First-principles data

At the r2SCAN + spin-orbit coupling level, conduction-band electrons in rhombohedral HgCd4Te5 (space group R3m) (remark: The undoped crystal's own electrons and holes change the coefficient by 10 μV/K or more up to 10¹⁸ per cm³ at 900 K, and the second set's often at heavier doping and lower temperature too. Those values hang on the gap, and on giving electrons and holes the same relaxation time. r2SCAN usually makes a gap too narrow. HSE06 gives these bands a gap of 0.75 eV) shows a peak thermoelectric power factor per relaxation time at 300 K of 0.86 ×10¹⁰ W/(m K² s), a peak thermoelectric power factor per relaxation time at 600 K of 2.4 ×10¹⁰ W/(m K² s) and a peak thermoelectric power factor per relaxation time at 900 K of 4.4 ×10¹⁰ W/(m K² s).
According to HSE06, tetragonal C16H20Fe4MoN4O20 (space group I-42m) has a calculated min. direct gap of 0.44 eV.